With r2SCAN+rVV10, we obtain for one triplet O2 molecule in Zr2Al2O7 in non-crystalline form (at one cell's bottleneck, in a ring of 4 Al, 3 Zr and 7 O atoms, centred 1.49 Å from the nearest atom of the undisturbed glass, closest contact O to Al 2.04 Å, at the transition state) (remark: a learned potential made the glass; bonds of the glass change; the search can miss sites where the gas takes an electron or reacts; for the intact gas, which may also react with the glass; the gas is partly an ion, which semilocal DFT favours; a lower path may be missing) a harmonic wavenumber of the guest with the glass held still (highest mode) of 1390 cm-1, a harmonic wavenumber of the guest with the glass held still (2nd highest mode) of 380 cm-1, a harmonic wavenumber of the guest with the glass held still (3rd highest mode) of 260 cm-1, a harmonic wavenumber of the guest with the glass held still (4th highest mode) of 230 cm-1 and a harmonic wavenumber of the guest with the glass held still (5th highest mode) of 170 cm-1.
With r2SCAN+rVV10, we obtain for one He atom in CaMgSi2O6 in non-crystalline form (static geometry at the minimum-energy site of one simulation cell, centre 2.59 Å from the closest atom of the guest-free glass, closest contact He···Ca = 2.60 Å) (remark: a learned potential made the glass) a harmonic wavenumber of the guest with the glass held still (highest mode) of 260 cm-1, a harmonic wavenumber of the guest with the glass held still (2nd highest mode) of 250 cm-1 and a harmonic wavenumber of the guest with the glass held still (3rd highest mode) of 140 cm-1.
With r2SCAN+rVV10, we obtain for one H2O molecule in Y2Si2O7 in non-crystalline form (static geometry at the minimum-energy site of one simulation cell, centre 2.35 Å from the closest atom of the guest-free glass, closest contact H···O = 1.63 Å) (remark: a learned potential made the glass; for the intact gas, which may also react with the glass) a harmonic wavenumber of the guest with the glass held still (highest mode) of 3360 cm-1, a harmonic wavenumber of the guest with the glass held still (2nd highest mode) of 2880 cm-1, a harmonic wavenumber of the guest with the glass held still (3rd highest mode) of 1640 cm-1, a harmonic wavenumber of the guest with the glass held still (4th highest mode) of 1010 cm-1, a harmonic wavenumber of the guest with the glass held still (5th highest mode) of 920 cm-1 and a harmonic wavenumber of the guest with the glass held still (6th highest mode) of 710 cm-1.
With r2SCAN+rVV10, we obtain for one Cl2 molecule in SiO2 (amorphous, Si:OH = 6:1, model formula Si36O75H6) (static geometry at the minimum-energy site of one simulation cell, centre 3.23 Å from the closest atom of the guest-free glass, closest contact Cl···H = 2.95 Å) (remark: the glass is a bond-switching model) a harmonic wavenumber of the guest with the glass held still (highest mode) of 550 cm-1, a harmonic wavenumber of the guest with the glass held still (2nd highest mode) of 100 cm-1, a harmonic wavenumber of the guest with the glass held still (3rd highest mode) of 50 cm-1, a harmonic wavenumber of the guest with the glass held still (4th highest mode) of 50 cm-1, a harmonic wavenumber of the guest with the glass held still (5th highest mode) of 40 cm-1 and a harmonic wavenumber of the guest with the glass held still (6th highest mode) of 20 cm-1.
With r2SCAN+rVV10, we obtain for one He atom in SiOₓ (amorphous, x = 1.5, cell formula Si44O66) (at one cell's bottleneck, in a ring of 7 Si and 5 O atoms, centred 2.28 Å from the nearest atom of the undisturbed glass, closest contact He to O 2.38 Å, at the transition state) (remark: the glass is a bond-switching model) a harmonic wavenumber of the guest with the glass held still (highest mode) of 410 cm-1 and a harmonic wavenumber of the guest with the glass held still (2nd highest mode) of 250 cm-1.
Calculations on one CH4 molecule in amorphous GeS2 (at one cell's lowest site, centred 3.28 Å from the nearest atom of the undisturbed glass, closest contact H to S 2.98 Å, at rest) with r2SCAN+rVV10 (remark: a learned potential made the glass) yield a harmonic wavenumber of the guest with the glass held still (highest mode) of 3130 cm-1, a harmonic wavenumber of the guest with the glass held still (2nd highest mode) of 3120 cm-1, a harmonic wavenumber of the guest with the glass held still (3rd highest mode) of 3110 cm-1, a harmonic wavenumber of the guest with the glass held still (4th highest mode) of 3000 cm-1, a harmonic wavenumber of the guest with the glass held still (5th highest mode) of 1540 cm-1 and a harmonic wavenumber of the guest with the glass held still (6th highest mode) of 1530 cm-1.
Calculations on one Ar atom in SnO2 in non-crystalline form (static geometry at the minimum-energy site of one simulation cell, centre 1.93 Å from the closest atom of the guest-free glass, closest contact Ar···O = 2.56 Å) with r2SCAN+rVV10 (remark: a learned potential made the glass) yield a harmonic wavenumber of the guest with the glass held still (highest mode) of 260 cm-1, a harmonic wavenumber of the guest with the glass held still (2nd highest mode) of 220 cm-1 and a harmonic wavenumber of the guest with the glass held still (3rd highest mode) of 160 cm-1.
With r2SCAN+rVV10, we obtain for one H2O molecule in TiSi2O6 in non-crystalline form (at one cell's bottleneck, in a ring of 1 Ti, 5 Si and 6 O atoms, centred 1.7 Å from the nearest atom of the undisturbed glass, closest contact H to O 1.68 Å, at the transition state) (remark: a learned potential made the glass) a harmonic wavenumber of the guest with the glass held still (highest mode) of 3760 cm-1, a harmonic wavenumber of the guest with the glass held still (2nd highest mode) of 3410 cm-1, a harmonic wavenumber of the guest with the glass held still (3rd highest mode) of 1600 cm-1, a harmonic wavenumber of the guest with the glass held still (4th highest mode) of 780 cm-1, a harmonic wavenumber of the guest with the glass held still (5th highest mode) of 610 cm-1 and a harmonic wavenumber of the guest with the glass held still (6th highest mode) of 420 cm-1.